Simulation summary

When interstitial H in amorphous In2O3 (in cells of 150 atoms) (E_F − E_CBM = 0, Δμ = 0 with respect to ½H₂) is calculated with HSE06 (remark: a learned potential made the glass; not checked against measurements; some of its traps are shallow in r2SCAN, and may ionise in a larger cell), the formation energy spread (1σ) over sites at charge -1 is 0.75 eV. When an H-occupied O vacancy in amorphous In-W oxide with In:W = 14:1 (Fermi level at the conduction-band minimum, relative to ½O₂ and ½H₂) is calculated with HSE06 (relaxed in HSE06) (remark: a learned potential made the glass; not checked against measurements; single trapped electrons weren't searched, and may be lower in hybrids), the formation energy spread (1σ) over sites at charge +1 is 0.37 eV.